Computed values

Within RPBE, a 52.2°-misoriented bicrystal of CsCl-type RhAl with Al replaced by Rh at the asymmetric Σ75 (3 4̄ 0)/(2 1̄1 10) interface (energetically preferred among the arrangements tried, N_antisite/A = 6.01 nm⁻²) (remark: not checked against measurements; a lower structure may exist) is found to have a mean E_seg per antisite atom (vs. substitutional site in bulk RhAl, negative = bound) of -0.78 eV.